Relaxed structures from a DFT study of an As vacancy near the interface of Al2O3 on Ga-terminated GaAs(001)

They can include metastable forms and reference structures, such as a clean host or a free molecule. Learned potentials proposed many of the starting structures, and made any amorphous part.

A periodic cell (Al56As47Ga56H2O95, charge +1), relaxed in r2SCAN:
256
Lattice="11.3358 0 0 0 11.3358 0 -0.0466 0.1965 31.2178" pbc="T T T"
Ga 8.697 8.7 0.175
Ga 2.589 8.823 0.237
Ga 8.178 2.742 0.264
O 1.738 4.078 0.272
Ga 5.814 5.506 0.33
Ga 0.154 11.255 0.325
Ga 5.283 0.476 0.497
Ga 2.886 2.906 0.995
As 9.836 4.291 1.392
As 1.287 7.153 1.493
As 7.089 7.266 1.498
As 4.121 10.055 1.715
As 9.936 10.051 1.766
As 1.365 1.328 1.932
As 6.984 1.465 1.891
As 4.394 4.445 1.973
Ga 8.489 5.745 2.921
Ga 11.253 2.972 2.987
Ga 5.632 8.604 3.007
Ga 2.725 5.851 3.054
Ga 0.011 8.535 3.086
Ga 8.472 0.039 3.195
Ga 2.814 11.347 3.312
Ga 5.728 2.973 3.352
As 9.877 1.556 4.503
As 1.36 4.348 4.459
As 9.88 7.125 4.463
As 4.196 7.237 4.492
As 7.02 9.957 4.536
As 4.237 1.497 4.64
As 7.156 4.456 4.594
As 1.402 9.912 4.646
Ga 11.31 0.113 5.9
Ga 2.768 2.947 5.942
Ga 5.617 5.836 5.939
Ga 11.311 5.754 5.907
Ga 8.435 8.509 5.904
Ga 8.521 2.965 5.953
Ga 5.63 11.366 6.006
Ga 2.9 8.589 6.077
As 7.027 1.543 7.349
As 4.214 4.371 7.335
As 9.892 9.956 7.297
As 1.388 1.484 7.364
As 9.928 4.336 7.37
As 1.383 7.166 7.371
As 7.037 7.202 7.431
As 4.373 9.959 7.561
Ga 8.715 0.309 8.522
Ga 8.476 5.732 8.746
Ga -0.009 2.925 8.77
Ga 5.625 2.979 8.786
Ga 2.833 5.796 8.768
Ga 11.296 8.578 8.794
Ga 2.799 11.376 8.781
Ga 5.962 8.686 9.152
As 1.374 4.38 10.146
As 4.178 1.53 10.156
As 9.885 1.514 10.234
As 7.016 4.377 10.216
As 4.231 7.228 10.215
As 9.783 7.219 10.164
As 1.355 10.006 10.227
Ga 8.055 8.673 11.265
Ga 11.254 5.794 11.538
Ga 2.7 2.93 11.587
Ga 8.379 2.901 11.604
Ga 5.558 5.781 11.65
Ga 2.751 8.561 11.651
Ga 11.244 11.378 11.669
Ga 5.42 0.257 11.786
As 9.88 4.319 12.905
As 9.68 9.916 12.875
As 1.331 1.522 13.035
As 4.101 4.338 12.965
As 1.291 7.132 13.034
As 6.947 7.28 13.001
As 7.008 1.479 13.106
As 4.204 9.991 13.063
Ga 8.471 5.791 14.198
Ga 2.824 0.172 14.446
Ga 5.446 2.963 14.421
Ga 11.246 2.982 14.436
Ga 11.191 8.598 14.401
Ga 2.732 5.71 14.454
Ga 8.424 11.272 14.47
Ga 5.543 8.591 14.614
As 6.979 4.463 15.543
As 1.498 9.949 15.72
As 9.837 1.477 15.772
As 9.801 7.05 15.799
As 3.972 7.193 15.896
As 4.092 1.634 15.983
As 1.324 4.311 15.951
As 7.069 9.953 16.085
Ga 8.201 2.901 16.866
Ga 0.194 0.19 16.958
Ga 5.598 5.817 17.035
Ga 5.798 0.398 17.221
Ga 0.136 5.985 17.312
Ga 8.187 8.011 17.344
Ga 2.352 2.723 17.605
Ga 2.618 8.579 17.691
O 6.971 1.791 17.859
O 6.644 7.15 17.94
O 0.874 7.685 17.886
H 5.021 4.731 18.007
O 1.265 1.234 18.165
O 8.695 3.698 18.426
O 11.147 10.408 18.411
O 4.3 8.397 18.626
O 4.769 11.24 18.682
Al 11.079 8.704 18.807
O 11.235 5.092 18.911
O 9.406 8 18.851
O 2.815 3.887 18.986
O 2.304 9.979 19.186
Al 7.527 2.431 19.484
Al 5.8 7.616 19.536
Al 1.098 11.291 19.546
Al 10.014 3.875 19.661
Al 4.011 9.752 19.778
Al 5.191 0.793 20.107
O 6.376 3.779 20.063
Al 4.371 4.048 20.079
Al 1.366 4.759 20.12
O 4.896 6.053 20.199
O 6.906 0.759 20.298
O 9.12 2.306 20.285
O 0.33 3.171 20.328
O 1.864 6.607 20.27
O 7.324 6.906 20.391
O 6.06 9.31 20.417
Al 8.864 7.684 20.581
O 11.301 8.602 20.581
O 4.337 2.237 20.692
O 9.037 4.91 20.848
Al 7.225 5.193 20.8
O 10.883 11.282 20.758
O 1.845 0.886 20.983
Al 3.449 6.695 21.032
O 3.826 8.445 21.148
O 8.723 9.365 21.107
Al 7.319 10.503 21.192
O 4.263 11.017 21.175
Al 9.726 1.132 21.341
O 3.06 4.656 21.262
Al 0.559 7.077 21.406
O 0.3 5.291 21.645
Al 10.389 9.806 21.59
Al 0.888 2.214 21.654
Al 3.369 1.19 21.826
O 9.877 7.131 22.044
O 8.556 0.245 22.215
Al 5.008 9.275 22.244
Al 9.983 5.256 22.389
O 6.75 5.203 22.516
O 10.759 1.851 22.606
O 2.161 2.733 22.806
O 6.459 10.33 22.832
O 3.534 6.552 22.903
Al 2.969 4.48 23.023
O 1.041 7.681 23.016
O 6.03 7.871 23.022
O 6.667 2.103 23.256
O 9.013 3.85 23.305
Al 5.381 6.185 23.316
O 10.745 9.693 23.321
O 3.98 0.842 23.458
Al 7.222 3.79 23.501
O 4.621 4.37 23.604
O 3.714 9.4 23.599
Al 7.654 0.345 23.751
Al 10.639 7.614 23.832
Al 2.637 7.914 23.794
Al 9.838 2.455 23.998
O 10.63 5.817 24.024
Al 7.132 8.855 24.08
O 1.484 0.687 24.279
Al 5.33 1.611 24.272
Al 0.372 10.666 24.474
Al 3.073 10.888 24.462
Al 1.536 2.566 24.613
O 2.028 4.434 24.556
O 8.24 10.185 24.56
O 8.769 7.805 24.681
O 8.758 1.392 24.837
O 11.155 3.081 24.956
O 1.753 9.685 25.021
O 5.289 6.28 25.071
O 6.419 0.495 25.213
O 6.806 4.203 25.152
Al 4.993 4.449 25.394
Al 10.867 4.8 25.401
O 4.67 2.643 25.511
O 2.321 7.177 25.471
Al 9.47 9.382 25.509
O 11.012 8.165 25.576
O 6.107 8.951 25.616
O 10.6 10.776 25.829
O 3.982 11.387 25.942
Al 2.245 5.455 26.016
Al 1.33 8.457 26.238
O 9.388 5.124 26.335
Al 5.848 7.328 26.336
Al 7.791 1.152 26.42
O 2.027 2.301 26.378
Al 5.646 10.517 26.372
Al 8.961 7.09 26.506
Al 3.703 1.725 26.606
Al 7.597 4.565 26.703
O 3.755 4.86 26.651
O 0.625 5.229 26.74
O 7.335 6.497 26.811
O 7.93 2.782 27.045
O 8.87 8.905 27.104
O 4.614 7.223 27.589
Al 10.544 11.085 27.558
O 6.68 11.49 27.619
O 9.077 0.68 27.811
Al 0.871 2.295 27.781
O 6.062 4.521 27.812
O 2.093 9.008 27.761
O 4.836 9.831 27.854
O 0.707 0.55 28.028
O 10.684 3.158 27.997
O 9.946 6.909 28.003
Al 10.412 5.168 28.106
O 4.358 1.677 28.22
Al 4.523 5.527 28.267
Al 9.023 2.655 28.435
Al 3.752 8.531 28.395
O 11.015 9.694 28.513
O 8.65 4.508 28.771
Al 9.665 8.541 28.766
Al 4.849 11.313 28.771
Al 1.433 10.35 28.918
O 1.866 2.828 29.135
O 3.07 5.352 29.154
Al 7.706 11.452 29.221
Al 6.972 4.862 29.297
O 3.036 11.286 29.302
Al 3.15 1.715 29.541
O 0.121 5.345 29.59
O 5.713 6.047 29.74
O 8.441 9.841 29.73
Al 1.729 4.563 29.81
O 8.3 1.845 29.889
O 3.527 8.469 30.078
O 6.022 11.451 30.095
H 10.789 0.97 30.425
O 9.807 7.723 30.48
O 1.184 10.138 30.71
O 6.917 4.223 30.936
O 3.955 1.973 31.067
Ga 10.879 6.26 31.143

A periodic cell (Al56As47Ga56H2O95, charge +1), relaxed in r2SCAN:
256
Lattice="11.3358 0 0 0 11.3358 0 -0.0466 0.1965 31.2178" pbc="T T T"
Ga 8.645 8.695 0.165
Ga 2.554 8.82 0.24
Ga 8.135 2.739 0.267
O 1.699 4.078 0.272
Ga 5.772 5.503 0.323
Ga 0.111 11.251 0.32
Ga 5.234 0.464 0.504
Ga 2.834 2.896 0.999
As 9.785 4.29 1.403
As 1.232 7.155 1.487
As 7.038 7.262 1.5
As 4.054 10.059 1.739
As 9.871 10.057 1.748
As 1.303 1.33 1.937
As 6.935 1.457 1.887
As 4.345 4.442 1.958
Ga 8.426 5.737 2.937
Ga 11.184 2.959 3.008
Ga 2.661 5.833 3.033
Ga 5.581 8.607 3.003
Ga 11.26 8.53 3.064
Ga 8.424 0.043 3.202
Ga 5.667 2.962 3.335
Ga 2.721 11.341 3.34
As 9.81 1.551 4.539
As 1.296 4.346 4.459
As 9.815 7.131 4.473
As 4.129 7.228 4.461
As 6.976 9.953 4.537
As 4.173 1.501 4.629
As 7.11 4.405 4.599
As 1.229 9.932 4.643
Ga 2.695 2.936 5.938
Ga 11.237 5.745 5.909
Ga 5.544 5.784 5.872
Ga 8.441 8.579 5.934
Ga 5.638 0.095 5.98
Ga 11.134 0.085 6.022
Ga 8.445 2.914 6.025
Ga 2.728 8.561 5.96
As 4.146 4.375 7.311
As 7.026 7.14 7.348
As 1.308 1.486 7.369
As 7.017 1.482 7.443
As 9.863 4.342 7.394
As 1.301 7.168 7.367
As 4.146 10.042 7.353
As 9.659 10.041 7.506
Ga 5.338 8.348 8.543
Ga 5.549 2.947 8.726
Ga 2.722 5.739 8.747
Ga 2.748 0.109 8.813
Ga 11.22 2.872 8.79
Ga 8.405 5.704 8.807
Ga 11.247 8.651 8.759
Ga 8.085 11.324 9.152
As 1.365 4.283 10.147
As 9.863 7.167 10.147
As 9.808 1.439 10.221
As 4.256 1.471 10.171
As 7.015 4.284 10.211
As 4.139 7.147 10.232
As 1.364 10 10.227
Ga 6.005 11.349 11.256
Ga 11.313 0.121 11.63
Ga 2.8 2.889 11.565
Ga 0.018 5.76 11.557
Ga 5.638 5.751 11.588
Ga 8.458 2.872 11.658
Ga 2.818 8.643 11.693
Ga 8.666 8.421 11.817
As 4.17 4.343 12.938
As 9.945 4.331 12.923
As 4.442 10.091 12.873
As 7.03 1.425 13.043
As 1.416 1.531 13.039
As 1.377 7.144 13.037
As 6.972 7.246 13.035
As 9.937 10.016 13.085
Ga 8.537 5.762 14.245
Ga 3.001 0.163 14.342
Ga 5.522 2.924 14.357
Ga -0.013 2.988 14.441
Ga 2.817 5.709 14.442
Ga 0.04 8.584 14.523
Ga 8.444 11.337 14.507
Ga 5.554 8.663 14.568
As 7.02 4.434 15.536
As 1.679 9.992 15.733
As 9.914 1.496 15.791
As 9.867 7.058 15.819
As 1.399 4.327 15.949
As 4.039 7.217 15.864
As 4.162 1.643 15.953
As 7.109 9.962 16.081
Ga 0.292 0.2 16.942
Ga 8.261 2.906 16.876
Ga 5.65 5.833 17.007
Ga 5.844 0.411 17.22
Ga 0.199 5.988 17.321
Ga 8.232 8.029 17.343
Ga 2.416 2.73 17.595
Ga 2.671 8.607 17.69
O 7.027 1.794 17.86
O 6.693 7.158 17.932
O 0.931 7.699 17.883
H 5.052 4.768 17.984
O 1.332 1.245 18.169
O 8.727 3.721 18.434
O 11.215 10.413 18.386
O 4.339 8.402 18.622
O 4.805 11.259 18.678
Al 11.128 8.712 18.803
O 11.276 5.099 18.916
O 9.449 8.015 18.851
O 2.865 3.891 18.983
O 2.352 9.989 19.201
Al 7.558 2.441 19.486
Al 5.835 7.619 19.526
Al 1.143 11.298 19.545
Al 10.046 3.886 19.667
Al 4.063 9.759 19.78
Al 5.22 0.807 20.109
O 6.4 3.786 20.061
Al 4.399 4.054 20.088
Al 1.399 4.763 20.13
O 4.924 6.057 20.201
O 6.934 0.771 20.3
O 9.15 2.316 20.286
O 0.361 3.177 20.332
O 1.89 6.613 20.276
O 7.353 6.914 20.389
O 6.088 9.32 20.4
Al 8.892 7.695 20.575
O -0.001 8.612 20.579
O 4.363 2.244 20.703
O 10.903 11.288 20.745
Al 7.247 5.202 20.801
O 9.059 4.918 20.852
O 1.869 0.887 20.993
Al 3.477 6.707 21.031
O 3.859 8.453 21.148
O 8.749 9.375 21.102
Al 7.34 10.508 21.19
O 4.297 11.025 21.177
Al 9.745 1.133 21.339
O 3.079 4.658 21.264
Al 0.582 7.083 21.409
Al 10.417 9.813 21.584
Al 0.907 2.213 21.659
O 0.322 5.297 21.652
Al 3.396 1.191 21.828
O 9.902 7.142 22.04
O 8.573 0.254 22.217
Al 5.021 9.284 22.257
Al 10.001 5.263 22.391
O 6.76 5.209 22.516
O 10.774 1.853 22.607
O 2.174 2.74 22.812
O 6.475 10.334 22.828
O 3.548 6.561 22.902
Al 2.976 4.484 23.025
O 1.055 7.688 23.019
O 6.041 7.876 23.029
O 6.673 2.109 23.26
O 9.023 3.855 23.306
Al 5.391 6.189 23.321
O 10.759 9.701 23.318
O 3.99 0.846 23.464
Al 7.231 3.796 23.504
O 4.627 4.376 23.609
O 3.722 9.407 23.604
Al 7.662 0.349 23.75
Al 10.653 7.624 23.828
Al 2.65 7.917 23.798
Al 9.844 2.456 23.995
O 10.635 5.827 24.027
Al 7.143 8.855 24.089
O 1.489 0.695 24.282
Al 5.338 1.618 24.28
Al 0.377 10.675 24.478
Al 3.076 10.897 24.466
Al 1.539 2.575 24.614
O 2.03 4.442 24.555
O 8.248 10.19 24.561
O 8.768 7.808 24.683
O 8.761 1.398 24.839
O 11.157 3.087 24.957
O 1.759 9.696 25.026
O 5.286 6.288 25.076
O 6.423 0.496 25.215
O 6.807 4.214 25.151
Al 4.994 4.457 25.401
Al 10.86 4.805 25.403
O 4.674 2.65 25.518
O 2.322 7.184 25.472
Al 9.475 9.385 25.51
O 11.015 8.176 25.572
O 6.108 8.957 25.622
O 10.601 10.781 25.83
O 3.983 11.396 25.948
Al 2.238 5.461 26.015
Al 1.33 8.465 26.237
O 9.38 5.13 26.335
Al 5.839 7.336 26.344
Al 7.787 1.156 26.421
O 2.024 2.309 26.38
Al 5.641 10.523 26.378
Al 8.951 7.095 26.504
Al 3.7 1.735 26.61
Al 7.59 4.57 26.707
O 3.746 4.864 26.652
O 0.619 5.233 26.74
O 7.326 6.504 26.818
O 7.917 2.786 27.045
O 8.863 8.91 27.101
O 4.598 7.23 27.591
Al 10.53 11.091 27.559
O 6.664 11.499 27.626
O 9.063 0.685 27.81
Al 0.856 2.301 27.777
O 6.047 4.527 27.806
O 2.078 9.012 27.766
O 4.823 9.833 27.858
O 0.693 0.556 28.027
O 10.667 3.163 27.995
O 9.938 6.915 27.999
Al 10.395 5.173 28.104
O 4.341 1.683 28.23
Al 4.504 5.532 28.266
Al 9.006 2.657 28.437
Al 3.737 8.535 28.403
O 10.995 9.701 28.519
O 8.63 4.514 28.769
Al 9.646 8.546 28.766
Al 4.827 11.316 28.774
Al 1.414 10.354 28.921
O 1.845 2.833 29.135
O 3.053 5.352 29.159
Al 7.679 11.456 29.226
Al 6.951 4.867 29.294
O 3.015 11.287 29.299
Al 3.124 1.716 29.541
O 0.096 5.348 29.591
O 5.693 6.053 29.734
O 8.408 9.84 29.722
Al 1.706 4.568 29.811
O 8.273 1.847 29.888
O 3.504 8.473 30.085
O 5.991 11.448 30.104
H 10.755 0.963 30.412
O 9.765 7.72 30.478
O 1.159 10.144 30.712
O 6.88 4.221 30.929
O 3.911 1.964 31.076
Ga 10.837 6.254 31.143

A periodic cell (Al56As47Ga56H2O95, charge +3), relaxed in r2SCAN:
256
Lattice="11.3358 0 0 0 11.3358 0 -0.0466 0.1965 31.2178" pbc="T T T"
Ga 8.151 2.718 0.249
Ga 8.658 8.68 0.159
Ga 2.571 8.802 0.226
O 1.709 4.059 0.295
Ga 5.789 5.483 0.317
Ga 0.133 11.23 0.32
Ga 5.259 0.446 0.488
Ga 2.856 2.874 0.996
As 9.811 4.259 1.387
As 1.257 7.127 1.472
As 7.07 7.226 1.507
As 4.092 10.03 1.72
As 9.895 10.029 1.749
As 1.338 1.296 1.945
As 6.962 1.434 1.878
As 4.374 4.414 1.961
Ga 8.459 5.685 2.932
Ga 11.209 2.937 2.99
Ga 2.685 5.809 3.016
Ga 11.29 8.497 3.046
Ga 5.614 8.577 2.99
Ga 8.446 11.351 3.19
Ga 5.702 2.934 3.329
Ga 2.786 11.313 3.326
As 1.334 4.309 4.443
As 4.173 7.186 4.446
As 9.841 1.519 4.523
As 9.852 7.085 4.451
As 7.003 9.927 4.531
As 4.231 1.465 4.636
As 7.158 4.336 4.62
As 1.302 9.889 4.604
Ga 2.742 2.912 5.926
Ga 5.588 5.745 5.864
Ga 11.267 5.698 5.893
Ga 2.779 8.52 5.949
Ga 8.475 8.534 5.893
Ga 5.688 0.063 6.006
Ga 11.227 0.07 5.951
Ga 8.466 2.818 6.075
As 4.222 4.306 7.312
As 1.38 7.09 7.33
As 7.062 7.112 7.326
As 1.348 1.468 7.351
As 9.886 4.3 7.38
As 4.177 10.013 7.357
As 9.836 9.951 7.375
As 7.119 1.304 7.557
Ga 5.37 8.309 8.528
Ga 5.663 2.901 8.737
Ga 2.775 5.676 8.744
Ga 11.314 8.538 8.722
Ga 11.25 2.853 8.783
Ga 8.472 5.717 8.796
Ga 2.736 11.387 8.803
Ga 8.421 11.027 9.144
As 4.178 1.539 10.13
As 1.332 4.311 10.143
As 9.839 7.222 10.145
As 9.854 1.417 10.218
As 7.037 4.317 10.2
As 4.145 7.134 10.215
As 1.328 9.993 10.215
Ga 8.409 8.986 11.211
Ga 11.286 5.8 11.524
Ga 8.462 2.884 11.616
Ga 2.755 2.959 11.581
Ga 5.677 5.825 11.624
Ga -0.015 0.134 11.706
Ga 2.751 8.605 11.652
Ga 5.446 0.36 11.797
As 7.097 7.441 12.81
As 9.926 4.342 12.908
As 4.192 4.383 12.924
As 1.334 7.134 13.02
As 4.273 10.017 13.009
As 9.869 9.991 12.989
As 7.069 1.515 13.131
As 1.42 1.564 13.07
Ga 8.517 5.892 14.141
Ga 5.503 3.007 14.433
Ga 2.795 5.73 14.435
Ga 2.929 0.185 14.466
Ga -0.019 3.036 14.455
Ga 5.677 8.645 14.515
Ga 11.286 8.585 14.473
Ga 8.49 11.308 14.516
As 7.039 4.543 15.495
As 4.125 7.236 15.746
As 1.608 9.94 15.741
As 9.913 1.524 15.774
As 9.834 7.076 15.814
As 4.15 1.679 15.988
As 1.398 4.357 15.962
As 7.115 9.983 16.084
Ga 8.253 2.965 16.866
Ga 0.255 0.207 16.984
Ga 5.645 5.859 17.035
Ga 5.848 0.439 17.233
Ga 0.173 6.007 17.33
Ga 8.2 8.041 17.362
Ga 2.392 2.744 17.633
O 7.032 1.833 17.823
Ga 2.57 8.692 17.836
H 5.002 4.768 17.927
O 6.653 7.183 17.944
O 0.884 7.729 17.903
O 1.315 1.245 18.178
O 8.72 3.762 18.42
O 11.197 10.416 18.411
O 4.278 8.418 18.575
O 4.786 11.307 18.673
Al 11.059 8.72 18.833
O 11.263 5.116 18.914
O 9.401 8.011 18.862
O 2.855 3.913 18.991
O 2.352 10.024 19.248
Al 7.543 2.454 19.476
Al 5.798 7.627 19.55
Al 1.113 11.314 19.592
Al 10.035 3.902 19.668
Al 4.12 9.788 19.778
O 6.381 3.796 20.04
Al 5.198 0.848 20.121
Al 4.375 4.074 20.114
Al 1.379 4.787 20.148
O 9.146 2.321 20.25
O 4.878 6.046 20.173
O 6.916 0.803 20.271
O 0.354 3.193 20.327
O 1.87 6.646 20.286
O 6.091 9.36 20.284
O 7.308 6.915 20.403
Al 8.849 7.692 20.602
O 11.299 8.625 20.594
O 4.337 2.272 20.725
O 9.04 4.925 20.848
Al 7.231 5.197 20.806
O 10.883 11.294 20.753
O 1.849 0.905 21.005
Al 3.457 6.71 21.047
O 3.932 8.445 21.114
O 8.717 9.377 21.101
Al 7.314 10.52 21.16
O 4.29 11.046 21.173
Al 9.726 1.152 21.332
O 3.043 4.678 21.278
Al 0.552 7.097 21.423
O 0.295 5.31 21.645
Al 10.374 9.828 21.605
Al 0.89 2.237 21.668
Al 3.374 1.205 21.848
O 9.87 7.143 22.05
O 8.552 0.259 22.194
Al 4.995 9.284 22.311
Al 9.978 5.264 22.4
O 6.733 5.201 22.512
O 10.752 1.871 22.598
O 2.163 2.741 22.822
O 6.453 10.335 22.795
O 3.533 6.584 22.908
Al 2.953 4.484 23.042
O 1.031 7.69 23.031
O 6.032 7.876 23.029
O 6.653 2.104 23.252
O 9.002 3.855 23.299
Al 5.373 6.188 23.334
O 10.739 9.703 23.328
O 3.973 0.837 23.472
Al 7.211 3.789 23.503
O 4.605 4.388 23.613
O 3.688 9.405 23.604
Al 7.649 0.342 23.739
Al 10.631 7.618 23.844
Al 2.617 7.917 23.828
Al 9.827 2.46 23.998
O 10.623 5.82 24.029
Al 7.15 8.828 24.097
O 1.473 0.689 24.288
Al 5.326 1.607 24.283
O 8.238 10.179 24.54
Al 0.362 10.669 24.489
Al 3.054 10.897 24.481
Al 1.526 2.568 24.63
O 2.009 4.442 24.568
O 8.758 7.8 24.684
O 8.747 1.388 24.828
O 11.144 3.082 24.958
O 1.743 9.684 25.038
O 6.794 4.207 25.149
O 5.278 6.286 25.085
O 6.415 0.483 25.206
Al 4.983 4.452 25.407
Al 10.86 4.8 25.407
O 4.664 2.645 25.514
O 2.304 7.177 25.491
Al 9.459 9.384 25.516
O 10.997 8.168 25.584
O 6.105 8.945 25.617
O 10.585 10.777 25.837
Al 2.231 5.454 26.033
O 3.976 11.39 25.952
O 9.378 5.122 26.337
Al 1.311 8.457 26.257
Al 7.781 1.149 26.415
O 2.019 2.302 26.39
Al 5.839 7.328 26.354
Al 5.638 10.511 26.371
Al 8.952 7.083 26.512
Al 3.698 1.731 26.615
Al 7.587 4.562 26.7
O 3.74 4.854 26.664
O 0.611 5.226 26.753
O 7.326 6.493 26.819
O 7.922 2.78 27.04
O 8.854 8.898 27.105
O 4.599 7.213 27.6
Al 10.53 11.084 27.566
O 6.662 11.489 27.618
O 9.059 0.672 27.813
Al 0.86 2.289 27.79
O 6.052 4.514 27.811
O 2.08 9 27.778
O 4.826 9.82 27.852
O 0.695 0.544 28.037
O 10.673 3.151 27.999
O 9.94 6.904 28.008
Al 10.404 5.16 28.106
O 4.346 1.673 28.231
Al 4.511 5.516 28.275
Al 9.011 2.648 28.432
Al 3.744 8.524 28.403
O 10.998 9.69 28.519
O 8.644 4.499 28.78
Al 9.649 8.535 28.763
Al 4.836 11.305 28.764
Al 1.42 10.345 28.918
O 1.848 2.814 29.154
O 3.078 5.321 29.192
Al 7.689 11.441 29.213
Al 6.965 4.855 29.292
O 3.025 11.271 29.306
Al 3.135 1.699 29.544
O 0.112 5.332 29.596
O 5.714 6.046 29.739
O 8.417 9.825 29.727
Al 1.719 4.547 29.827
O 8.285 1.832 29.886
O 3.532 8.449 30.09
O 6.005 11.434 30.094
H 10.766 0.96 30.436
O 9.78 7.708 30.483
O 1.17 10.122 30.713
O 6.896 4.206 30.932
O 3.927 1.943 31.082
Ga 10.847 6.244 31.128
